First-principles data

transition-state theory on r2SCAN+rVV10 predicts that the reaction La-O + H2 → La-H + H-O of one molecule with one La-O bond in amorphous LaAlO3 (at one 2.4 Å bond picked for a low transition state, with the attacked La bonded to 7 O, and the leaving O to 1 Al and 2 La at angles of 102° and 125° to the bond) (remark: not checked against measurements; a learned potential made the glass; may be several orders of magnitude too high; the search is unsure in glasses with a metal; rough, as the saddle's unstable mode wasn't resolved; no tunnelling or back reaction) has a log10 of the rate constant in s⁻¹ (once the molecule is beside the bond, 25 °C) of 11.3 and a log10 of the rate per bond in s⁻¹ (in equilibrium with the gas at 1 bar, 25 °C) of -1.5.
BEEF-vdW + harmonic transition-state theory on rescaled rev-vdW-DF2 geometries and vibrations predicts that penetration of atomic hydrogen into the aluminum-terminated (100) surface of NiAl (H areal density 1.5 nm⁻², initial state: most stable subsurface site ≤ 2.15 Å deep, final state: most stable site 2.15–4.3 Å deep, no tunneling) (remark: not checked against measurements) has a log10 of the rate constant in s⁻¹ (200 °C) of 8.8, a log10 of the rate constant in s⁻¹ (300 °C) of 9.5 and a log10 of the rate constant in s⁻¹ (400 °C) of 10.1.
rev-vdW-DF2 + harmonic transition-state theory gives inward diffusion of H at the Cu(100) surface (the most weakly bound atom of an adsorbed layer of 10.2 H atoms/nm² (6 per cell), with the others left on the surface, from its most stable site on the surface to that up to 2.15 Å deep, no tunneling) (remark: not checked against measurements; metastable, as a structure with another adatom moved lies lower; a lower minimum on the outer side makes the barrier from there higher; rough, as the saddle is mainly a motion of other atoms; the saddle leads to a state with another adatom moved) a log10 of the rate constant in s⁻¹ (200 °C) of 9.2, a log10 of the rate constant in s⁻¹ (300 °C) of 9.9 and a log10 of the rate constant in s⁻¹ (400 °C) of 10.4.
transition-state theory on r2SCAN+rVV10 gives the reaction W-O + HBr → W-Br + H-O of one molecule with one W-O bond in amorphous WO3 (at one 1.7 Å bond picked for a low transition state, with the attacked W bonded to 5 O, and the leaving O to 1 W) (remark: not checked against measurements; a learned potential made the glass; its cells are open ones, with large voids; the search is unsure in glasses with a metal; rough, as the saddle's unstable mode wasn't resolved; the attacked bond doesn't fully break; no tunnelling or back reaction) a log10 of the rate constant in s⁻¹ (once the molecule is beside the bond, 400 °C) of 10.3, a log10 of the rate per bond in s⁻¹ (in equilibrium with the gas at 1 bar, 400 °C) of 6.5, a log10 of the rate constant in s⁻¹ (once the molecule is beside the bond, 900 °C) of 10.9 and a log10 of the rate per bond in s⁻¹ (in equilibrium with the gas at 1 bar, 900 °C) of 6.0.
transition-state theory on r2SCAN+rVV10 predicts that the reaction Ge-Ge + CH3OH → Ge-OCH3 + H-Ge of one molecule with one Ge-Ge bond in amorphous GeSe (at one 2.52 Å bond picked for a low transition state and for a low product, with the attacked Ge bonded to 3 Se and 1 Ge, and the leaving Ge to 2 Se and 2 Ge at angles of 96°, 102° and 140° to the bond) (remark: not checked against measurements; a learned potential made the glass; other bonds change too; may be several orders of magnitude too high; a higher saddle may lie on the way; no tunnelling or back reaction) has a log10 of the rate constant in s⁻¹ (once the molecule is beside the bond, 25 °C) of -6.1 and a log10 of the rate per bond in s⁻¹ (in equilibrium with the gas at 1 bar, 25 °C) of -15.3.
RPBE + harmonic transition-state theory on rescaled rev-vdW-DF2 geometries and vibrations gives outward diffusion of C at the Mo(100) surface (1.3 C atoms/nm², from its most stable site 2.15 to 4.3 Å deep to that up to 2.15 Å deep) (remark: the same calculation in rev-vdW-DF2 missed its lab check) a log10 of the rate constant in s⁻¹ (200 °C) of -1.8, a log10 of the rate constant in s⁻¹ (300 °C) of 0.8 and a log10 of the rate constant in s⁻¹ (400 °C) of 2.6.
RPBE + harmonic transition-state theory on rescaled rev-vdW-DF2 geometries and vibrations predicts that penetration of atomic fluorine into the silicon-terminated (111) surface of NiSi₂ (F overlayer of areal density 5.9 nm⁻² (3 atoms per cell), most weakly held atom penetrating from its optimal site on the surface to its optimal site no more than 2.58 Å beneath it, remainder left adsorbed) (remark: not checked against measurements; a whole plane shifted sideways, so it may depend on the slab's size; the saddle leads to a state with another adatom moved) has a log10 of the rate constant in s⁻¹ (200 °C) of -32.9, a log10 of the rate constant in s⁻¹ (300 °C) of -25.1 and a log10 of the rate constant in s⁻¹ (400 °C) of -19.6.
transition-state theory on r2SCAN+rVV10 predicts that the reaction Si-O + HBr → Si-Br + H-O of one molecule with one Si-O bond in a-Hf₂Si₂O₅N₂ (for one 1.61 Å Si–O bond selected for low transition-state energy, attacked Si coordinated by 3 O and 1 N, leaving O by 2 Si, Si–O–Si angle 176°) (remark: not checked against measurements; a learned potential made the glass; other bonds change too; may be several orders of magnitude too high; the search is unsure in glasses with a metal; includes the molecule's move from another atom, where it may react more easily; the attacked bond doesn't fully break; no tunnelling or back reaction) has a log10 of the rate constant in s⁻¹ (once the molecule is beside the bond, 25 °C) of 2.9.